Simulation summary

Within r²SCAN+rVV10, Mo(C6H6)2(ads) on clean W(110) (coverage 0.88 per nm², intact) (remark: partly dissociated, with a bond stretched by over 18%) is found to have a shortest H-W bond length between adsorbate and surface of 2.09 Å, a largest Δd(Mo-C) on adsorption of 2.379 Å, a largest change in carbon-carbon bond length on adsorption of 0.117 Å and a largest Δd(C-H) on adsorption of 0.053 Å.